DFT results

crystal	case	theory	remark	¹¹⁵In NMR quadrupolar coupling parameter C_Q [MHz]	EFG tensor asymmetry
amorphous In-Ga oxide (In:Ga = 3:1)	In atom (bonded to 5 O; 3.92 Å from the defect) at an O vacancy holding one H (charge +1; as H on metal; the missing O was bonded to 1 In and 2 Ga; nearest metals Ga at 1.7 Å, In at 2.2 Å, Ga at 2.4 Å, Ga at 2.7 Å and Ga at 3.5 Å)	r2SCAN	such values missed their lab check, which had only other elements; a learned potential made the glass	257	0.39